DFT results

Within HSE06-D3(BJ)//r2SCAN+rVV10, the etch step (*Si)2(*SiH)SiF + HF(g) + H2O(g) → (*Si)2SiF2 + *SiH2 + H2O(g) (HF breaking the Si-Si dimer bond, with H2O as the proton's relay; biaxially strained by +2%) on (100) silicon with a 2×1 dimer reconstruction and every dimer atom singly H-terminated (in-plane cell area of 1.23 nm²) (remark: its k-points omit Γ, so the gap may be too wide; the saddle covers only part of the step) is found to have a computed gap of the thin slab with its surface states (at the transition state) of 1.81 eV.
Within r2SCAN+rVV10, the etch step (*O)3Ti(OH) + HF(g) → (*O)3TiF + H2O(g) (HF replacing OH; Ti in place of the reacting Si atom) on hydroxylated α-cristobalite SiO2(101) (4.9 OH/nm², single silanols) (in-plane cell area of 1.63 nm²) (remark: the saddle covers only a later part of the step) is found to have a computed gap of the thin slab with its surface states (at the transition state) of 4.69 eV.
Within HSE06-D3(BJ)//r2SCAN+rVV10, the reaction Si2Cl6 → SiCl3* + SiCl3* (dissociative adsorption; SiCl3 = trichlorosilyl) on bare β-Si3N4(0001) (simulation cell of area 1.50 nm²) is found to have a computed gap of the thin slab with its surface states (before the step) of 3.77 eV, a highest occupied level of the slab (before the step, relative to vacuum) of -6.76 eV, a lowest unoccupied level of the slab (before the step, relative to vacuum) of -2.99 eV and a computed gap of the thin slab with its surface states (at the transition state) of 1.08 eV.